First-principles data

When Ag6AsNO8 in P23, no. 195 is calculated with PBE (remark: doubtful: the cell and its end members may not have kept one structure), the formation energy referenced to the P-43n phases of Ag3AsO4 and Ag3NO4 is 13.08 meV/atom.